Calculations on Na2CrO3 (Cmc21) with r²SCAN+U (remark: the magnetic order is undecided) yield a site magnetic moment (max.) of 1.53 μ_B, a net magnetization of 0.29 T and a lowest energy among non-FM spin configurations, referenced to FM of 0.0 meV per magnetic atom. Calculations on tetragonal WRb₂Br₆ (I4/mmm, tetragonal) with r²SCAN yield a site magnetic moment (max.) of 1.30 μ_B and a net magnetization of 0.00 T. Calculations on MnMoO4 (I41/a) with HSE06 yield a site magnetic moment (max.) of 4.40 μ_B, a net magnetization of 0.00 T and a lowest energy among non-FM spin configurations, referenced to FM of -6 meV per magnetic atom. Calculations on monoclinic Cr₃Li₄O₈ (C2, monoclinic) with r²SCAN+U yield a site magnetic moment (max.) of 1.71 μ_B, a net magnetization of 0.53 T and a lowest energy among non-FM spin configurations, referenced to FM of 2 meV per magnetic atom. With r²SCAN+U, we obtain for monoclinic CoBa₂SiO₆ (P2₁, monoclinic) a site magnetic moment (max.) of 2.95 μ_B, a net magnetization of 0.00 T and a lowest energy among non-FM spin configurations, referenced to FM of -3 meV per magnetic atom. With r²SCAN+rVV10, we obtain for cubic CoCl (F-43m, cubic) a site magnetic moment (max.) of 1.86 μ_B. Calculations on Eu2FeP2 (Ibam) with r²SCAN (remark: the magnetic order is undecided) yield a site magnetic moment (max.) of 6.72 μ_B, a net magnetization of 0.00 T, an absolute value of the spin polarization at EF of 0.0 % and a lowest energy among non-FM spin configurations, referenced to FM of -20 meV per magnetic atom. With r²SCAN, we obtain for trigonal Ga₃Pd₂Fe₄Ti₃ (P-3m1, trigonal) a site magnetic moment (max.) of 2.28 μ_B, a net magnetization of 0.00 T, an absolute value of the spin polarization at EF of 0.0 % and a lowest energy among non-FM spin configurations, referenced to FM of -15 meV per magnetic atom. Calculations on cubic TcCdCs₂Cl₆ (Fm-3m, cubic) with r²SCAN yield a site magnetic moment (max.) of 3.72 μ_B and a net magnetization of 0.00 T. With r²SCAN+rVV10, we obtain for tetragonal CoTlF₃ (P4/mmm, tetragonal) a site magnetic moment (max.) of 2.57 μ_B, a net magnetization of 0.00 T and a lowest energy among non-FM spin configurations, referenced to FM of -86 meV per magnetic atom. With r²SCAN+U, we obtain for monoclinic Ni₃Na₂KO₆ (Cm, monoclinic) a site magnetic moment (max.) of 1.01 μ_B, a net magnetization of 0.00 T and a lowest energy among non-FM spin configurations, referenced to FM of -5 meV per magnetic atom. With r²SCAN, we obtain for tetragonal Ga₄PdMn (I4/mmm, tetragonal) a site magnetic moment (max.) of 2.72 μ_B, a net magnetization of 0.00 T, an absolute value of the spin polarization at EF of 0.0 % and a lowest energy among non-FM spin configurations, referenced to FM of -203 meV per magnetic atom. Calculations on tetragonal ZnNi₃ (I4/mmm, tetragonal) with r²SCAN yield a site magnetic moment (max.) of 0.72 μ_B, a net magnetization of 0.41 T, an absolute value of the spin polarization at EF of 62 % and a lowest energy among non-FM spin configurations, referenced to FM of 34 meV per magnetic atom. With r²SCAN+U, we obtain for Na3Fe5O9 (P-1) (remark: the magnetic order is undecided) a site magnetic moment (max.) of 4.00 μ_B, a net magnetization of 0.00 T and a lowest energy among non-FM spin configurations, referenced to FM of -32 meV per magnetic atom. With r²SCAN+U, we obtain for CaMn2F6 (I4/mmm) a site magnetic moment (max.) of 4.42 μ_B, a net magnetization of 0.00 T and a lowest energy among non-FM spin configurations, referenced to FM of -5 meV per magnetic atom. With r²SCAN, we obtain for inverse spinel Mn₂NiO₄ (P4₁22, tetragonal) a site magnetic moment (max.) of 3.81 μ_B, a net magnetization of 0.96 T and a lowest energy among non-FM spin configurations, referenced to FM of -67 meV per magnetic atom. Experimentally, Mn2NiO4 (Fd-3m) has a saturation moment per atom of 0.0943 μB (cation distribution parameter y = 0.80).